First-principles data

crystal & symmetry & method & calculated energy gap [eV] \\
\hline
Sn7Ge4C & P3m1 & PBEsol & 0.00 \\